Calculated properties

According to HISS, the C interstitial at SiO2/4H-SiC interfaces on the two polar faces (1.0 Å into the amorphous SiO2 from interface 1, the Si face, (0001), of 4H-SiC against SiO2, bonded to 1 H + 1 O + 1 Si at charge +2, bonded to 1 O + 3 Si at charge -2) (remark: one site in one model; shallow levels aren't counted; the defect moves or rebonds away from this site) has a trap charge state in equilibrium with EF at Ev of 4H-SiC of 2 e and a lowest-formation-energy charge state at the 4H-SiC conduction band minimum of 0.00 e.

According to HSE06, interstitial H near the interface of Al2O3 on 4H-SiC(0001) (3.7 Å into the amorphous Al2O3 from interface 1, the Si face, (0001), of 4H-SiC against Al2O3, bonded to 1 O at charge +1, bonded to 2 Al at charge -1) (remark: one site in one model; shallow levels aren't counted; its depth differs with its charge) has a trap charge state in equilibrium with EF at Ev of 4H-SiC of 1 e and a lowest-formation-energy charge state at the 4H-SiC conduction band minimum of -1 e.